Calculated properties

With DFT-r2SCAN, we obtain for trigonal Pb₂Cd₃SnS₆ (P3m1) a volume of 23 Å³ per atom.
Calculations on tetragonal ZrGaSn₂ (I4/mmm) with DFT-PBEsol yield a volume of 21 Å³ per atom.
With SevenNet-0 (machine-learned potential), we obtain for hexagonal Y₃CoInS₇ (P6₃) a volume of 21 Å³ per atom.
With DFT-PBEsol, we obtain for rhombohedral PuAl₃ (R3̄m) (uniaxial strain ε = +1.2% along [112̄0]) (remark: not the ground state) a volume of 19 Å³ per atom.